First-principles data

m-hafnium oxide, (N_O + Ti_Hf) complex by PBE0 (remark: the host may rearrange around N_O–Ti_Hf(+5); N_O(+5) may not be converged) → binding energy of the complex (positive means attraction) for N_O (q = +5) + Ti_Hf (q = 0) -> (N_O–Ti_Hf) (q = +5) 1.03 eV